Calculated properties

Crystal	Case	Functional	Remark	Defect level (+6/+5) above E_V of a-In₂O₃ [eV]	Defect level (+5/+4) above E_V of a-In₂O₃ [eV]
near-interface O vacancy with added NH, for a-HfO₂ on a-In₂O₃	5.4 Å into the amorphous HfO2 from interface 1	HISS	one site in one model; a metastable level in HSE06; the passivant doesn't stay bonded at the defect; includes a wider rearrangement of the stack; an unsure charge correction; its depth differs with its charge; the same calculation in HSE06 missed its lab check	2.68	1.51